First-principles data

ZnNiRuTi (Pmmm) by optPBE-vdW → ΔE_f -0.4 eV/atom
Sr2CoI6 (C2/m) by DFT-r2SCAN (remark: doubtful: it includes the strain energy of another functional's geometry) → ΔE_f -1.5 eV/atom
WRu2Li (Fm-3m) by PET-OMAD-S (machine-learned potential) → ΔE_f -0.1 eV/atom
RuSrSi3 (I4mm) by LAK → ΔE_f -0.3 eV/atom